Simulation summary

* SrMgZn2H4F4 (Cmmm): mBEEF (remark: doubtful: it includes the strain energy of another functional's geometry) ΔH_mix relative to SrMgZn2F8 (Cmmm) and SrMgZn2H8 (Cmmm) -27.04 meV atom⁻¹